Simulation summary

m-HfO$_{2}$(-111)-supported Sb_2 cluster (bare support), lowest-lying isomer found, unreacted with the support / HSE06+D3(BJ)//r2SCAN+rVV10 (remark: the same calculation in r2SCAN+rVV10 missed its lab check) / cluster binding energy per atom vs. separated adatoms on the surface (positive = bound): 0.90 eV / energy required to detach a single atom from the cluster onto the bare surface as an isolated adatom: 1.80 eV / average binding energy per atom of the supported cluster, free-atom reference (positive = bound): 2.28 eV
beta-Si$_{3}$N$_{4}$, C$_\text{i}$, spin magnetic moments of 0 and 1 μB in charge states +4 and +3, respectively / r²SCAN (remark: an unsure charge correction; one charge would lose its carrier to a band; this method missed its lab check) / (3+/4+) transition level above the valence band: -0.52 eV / (3+/4+) transition level below the conduction band: 5.51 eV
gas-phase dissociative ionization e⁻ + NEt3 → CH3CH2N(CH2)CH2CH3 + CH3⁺ + 2 e⁻, parent molecule: triethylamine / ωB97M-V//ωB97X-D3(BJ) / thermodynamic energy threshold E$_{thr}$ at 0 K: 13.09 eV
gas-phase dissociation GeH2(py) → GeH2 + pyridine, py: pyridine / CCSD(T)//ωB97X-D3(BJ) (remark: not checked against measurements) / bond cleavage energy at 0 K: 1.07 eV
reaction Al(acac)Cl2* → AlCl2* + acac* on Al-terminated θ-CuAl2(001), acac: acetylacetonate / harmonic transition-state theory on rev-vdW-DF2 (remark: this method missed its lab check on barriers; DFT didn't follow the whole path) / log₁₀ of the surface reaction probability per collision from the gas phase at 300 °C: 0.0
zinc-blende GaAs in F-43m, B on Ga's site next to O on As's site, in its lowest form at each charge / HSE06 / (1−/1+) transition level above the valence band: 0.71 eV / d(E$_{T}$ − E$_{V}$)/dp, +1/-1 level: -63 meV/GPa / d[E$_{C}$ − ε(+1/-1)]/dP: 181 meV/GPa
neutral S atom interacting with a neutral Pt atom in vacuum, platinum projectile, sulfur target at rest, energies in the laboratory system, classical scattering by the repulsive branch of the lowest state identified / scalar-relativistic r2SCAN (remark: not checked against measurements) / cross-section for nuclear stopping at an energy of 708 eV: 680 eV Å² / cross-section for nuclear stopping at an energy of 2125 eV: 1320 eV Å² / cross-section for nuclear stopping at an energy of 7085 eV: 2390 eV Å² / cross-section for nuclear stopping at an energy of 21255 eV: 3670 eV Å²
(-111)-oriented monoclinic ZrO$_{2}$ after surface hydroxylation (4.5 × 10¹⁴ OH/cm² in bridging sites), C atom (in C3H7Cl2Si; bonded to 2 H, C and Si) of reacted Si(nPr)Cl3 (split into C3H7Cl2Si (on O and Zr) and Cl (on Zr)), surface coverage 0.75 nm⁻² / HSE06 ΔSCF on r2SCAN+rVV10 geometries (remark: its lab check passed, but had no case like this; other products may be lower) / C 1s binding energy (referenced to the vacuum level of the adsorbate-free surface, calibrated to one measured line): 288.60 eV
monoclinic Ga$_{2}$O$_{3}$, Cr$_\text{Ga}$, charge +2, spin 1/2, on the Ga site with 4 O at a mean 1.84 Å, about Cs symmetry, nucleus: Cr with 4 O at 1.67 to 1.71 Å, part of the defect and with the most spin / PBEsol on HSE06 geometries (remark: not checked against measurements) / ⁵³Cr quadrupolar coupling constant C$_{Q}$: 11.8 MHz
(101)-oriented alpha-cristobalite SiO$_{2}$ with 4.9 Q3 Si-OH surface sites per nm², band of the Si-O stretch of OH bonded to Si (mixed with the motion of the slab's own bonds; the lower in wavenumber of 2 such; one mode per cell) at the reacting site after the step O-H* + SiMe2(NMe2)2 → O-SiMe2(NMe2)* + HNMe2, lateral cell size 1.6 nm² / rev-vdW-DF2 (remark: not checked against measurements; the product may have lower forms) / infrared intensity per cell for polarization perpendicular to the surface: 34 km/mol
product complex of the gas-phase ligand exchange Al(CH3CH(CH3)O)(CH3)2 + Zn(C2H5)2 → Al(C2H5)(CH3)2 + Zn(CH3CH(CH3)O)(C2H5), in the singlet electronic state / ωB97M-V//ωB97X-D3(BJ) (remark: not checked against measurements) / 298 K enthalpy referenced to the isolated reactants: -89.4 kJ mol⁻¹
one arsenic atom incorporated on the nickel sublattice of NiAl at 4.3 Å below the aluminum-terminated (100) face / rev-vdW-DF2 (remark: this method missed its lab check on pure metals; the clean slab may be magnetic) / substitution energy of As for Ni (As referenced to gas-phase AsH$_{3}$ minus 3/2 H$_{2}$, Ni to ferromagnetic bulk Ni): 1.91 eV
ZnInGaO$_{4}$ in R3m, no. 160, Mn$_\text{i}$ / r2SCAN with HSE06 band edges (remark: a lower state may be missing; an unsure finite-size correction; the guest may have taken a host atom's site) / ZPL for capture of a valence-band hole (initial charge state +2): 1.86 eV / relaxation energy for hole capture in charge state +2: 1.71 eV
gas-phase reaction HF + cyclo[OSiH2OSiH2OSiH2] → HOSiH2OSiH2OSiH2F, second reactant: a molecular model of a siloxane ring of three Si; surface modeled: silica / ωB97M-V//ωB97X-D3(BJ) (remark: not checked against measurements) / singlet TS enthalpy relative to isolated reactants (T = 298 K): 62.1 kJ mol⁻¹
fcc Cu Σ9 (221)[1-10] symmetrical tilt grain boundary containing Al, substitutional (Cu replaced), solute loading 1.3 atoms per nm² / LAK + Landauer transport (remark: the same calculation in r2SCAN missed its lab check on pure metals' clean boundaries; the solute hardly binds there; the solute's site lies off the boundary plane; may not be converged) / RA_doped − RA_clean: 0.008 fΩ m² / RA: 0.263 fΩ m² / mean probability of electron backscattering at the interface: 23.0 % / specific Landauer conductance (per unit area): 0.8757 ×10¹⁵ S/m²
N at O's lattice site in an m-HfO$_{2}$(010) stack between TiN(001) electrodes, excess O 7.5 nm⁻², 1.5 Å from the terminating plane of the electrode at interface 1, local bonding 1 Hf + 1 Ti, density per area 9.4×10¹³ cm⁻² / HSE06 (remark: one site in one model; includes a wider rearrangement of the stack; not checked against measurements) / defect formation energy, E$_{F}$ set by the metal electrode, μ from the total energies of the N$_{2}$ and O$_{2}$ molecules: 3.40 eV
CH$_{4}$ at the CH$_{3}$-terminated Si(111) surface, one CH$_{3}$ per topmost Si, associative (non-dissociative) adsorption at 0.87 nm⁻² / r2SCAN+rVV10 (remark: not checked against measurements) / adsorption energy E$_{ads}$ (negative = exothermic): -0.10 eV
the gas-phase ligand exchange NbI5 + BH3 → NbHI4 + BH2I / ωB97X-D3(BJ) / Nb–I bond distance (reacting bond, first reactant): 2.60 Å / MBO(Nb–I) for the reacting bond in the first reactant: 1.27 / q(Nb) (Hirshfeld, reactant 1): 0.46 e / length of the reacting B–H bond in the second reactant: 1.20 Å / second-reactant Mayer bond order for the B–H bond that undergoes reaction: 0.98 / q(B) (Hirshfeld, second reactant): 0.18 e
gaseous BOCl, name: chlorooxoboron / PBE0-D3(BJ)//ωB97X-D3(BJ) (remark: not checked against measurements) / IP_vert: 12.52 eV / adiabatic ionization energy: 12.24 eV / EA (adiabatic): 0.25 eV / vertical detachment energy of the anion: 1.94 eV
cleavage of an isolated Rh(PF$_{3}$)⁺ ion into PF$_{3}$⁺ and a neutral rhodium atom / ωB97M-V//ωB97X-D3(BJ) (remark: not checked against measurements; a ground state's spin is unsure; an atom's spin-orbit lowering may be too small) / reaction energy for dissociation at 0 K: 5.91 eV
gas-phase dissociative electron attachment e⁻ + AlMe(nPr) → AlMe + nPr⁻ / ωB97M-V//ωB97X-D3(BJ) (remark: not checked against measurements) / thermodynamic energy threshold E$_{thr}$ at 0 K: 1.61 eV
wet-chemical oxidation by aqueous HO$_{2}$⁻ of the Ge-H bond in GeH(GeH$_{3}$)$_{2}$-H (cluster model for germanium), 1 further explicit water, etchant at 1 mol/L, one-step oxidation / ωB97M-V/SMD//B3LYP-D4 (remark: this method missed its lab check; the change with temperature is unreliable; probably too high, as this functional overestimates saddles with a long O-O bond; with so few waters the separated reactants lie too high, so the etchant seems too reactive; ωB97M-V's barriers for Ge and SiGe are far above those from measured etch rates) / largest free energy barrier at 80 °C measured from the reactants or any preceding minimum: 136.7 kJ mol⁻¹ / log10(k$_{Eyring}$/s⁻¹) per bond at 80 °C with 1 mol/L etchant: -7.3
one V atom on free-standing monolayer h-BN with a single N vacancy, where it lands from below / r2SCAN+rVV10 / V Bader charge: 0.60 e / V magnetic moment (Hirshfeld): 3.17 μB / total spin magnetic moment: 4 μB / nearest-neighbour V–B distance: 2.10 Å
an O vacancy with added 2 F near the interface of amorphous Al2O3 on bixbyite In2O3(001), 7.3 Å into the bixbyite In2O3 from interface 1 / HSE06 (remark: one site in one model; not checked against measurements) / passivation reaction energy E$_{r}$ w.r.t. molecular F$_{2}$, with the Fermi level midway between the VBM and CBM of In$_{2}$O$_{3}$ in the bixbyite structure (negative values exothermic): -4.75 eV / passivation reaction energy (negative if exothermic) from 2 HF, releasing H2 (Fermi level at mid-gap of bixbyite In2O3): 1.06 eV